Compound & Symmetry & Functional & Remark & ΔE_mix vs. Immm Pb3SSe2 and Immm Sn3SSe2 [meV per atom] \\
\hline
Sn3Pb3S2Se4 & C2 & PBEsol & doubtful: the cell and its end members may not have kept one structure & 1.856 \\